DFT results

Task: estimate the RPBE ΔSCF on r²SCAN+rVV10 geometries result for a Cl atom (bonded to 3 Ru of the surface) of reacted SiMe3Cl (split into C3H9Si (on Ru) and Cl (on Ru)) on adsorbate-free Ru(0001) (adsorbed at a surface density of 0.99 × 10¹⁴ per cm²) (remark: its lab check passed, but had no case like this; other products may be lower).
Answer: Cl 2p3/2 binding energy (referenced to the Fermi level, calibrated to one measured line) 198.98 eV

Q: What does PBEsol ΔSCF on r²SCAN+rVV10 geometries give for a Cl atom (bonded to C of the surface) of reacted Cl2 (split into CH3Cl (with CH3 from the slab, with no bond to the surface) and Cl (on Si)) on low-cristobalite SiO2(101) with surface Si–CH3 species at an areal density of 4.9 nm⁻² (adsorbed at a surface density of 0.61 × 10¹⁴ per cm²) (remark: its lab check passed, but had no case like this; other products may be lower)?
A: The Cl 2p3/2 core-level binding energy (CLBE, from the surface's pre-adsorption vacuum level, aligned to one measured peak) is 205.13 eV.

Q: What does r²SCAN ΔSCF on r²SCAN+rVV10 geometries give for a Cl atom (in ClMoO2; bonded to Mo) of reacted MoO2Cl2 (split into ClMoO2 (on Ga and O) and Cl (on Zn)) on pristine am-InGaZnO4 surface (adsorbed at a surface density of 0.86 × 10¹⁴ per cm²) (remark: its lab check passed, but had no case like this; one small patch, and a learned potential made the glass; other products may be lower)?
A: The Cl 2p3/2 core-level binding energy (CLBE, from the surface's pre-adsorption vacuum level, aligned to one measured peak) is 206.03 eV.

Task: estimate the PBEsol ΔSCF on r²SCAN+rVV10 geometries result for a Cl atom (in Cl4Mo; bonded to Mo, and to Al of the surface; Cl-Mo 2.63 Å, Cl-surface Al 2.23 Å) of the adsorbed product of the step MoCl5 → MoCl4* + Cl* on pristine α-Al2O3(0001) (adsorbed at a surface density of 0.73 × 10¹⁴ per cm²) (remark: its lab check passed, but had no case like this; the product may have lower forms).
Answer: Cl 2p3/2 core-level binding energy (CLBE, from the surface's pre-adsorption vacuum level, aligned to one measured peak) 204.32 eV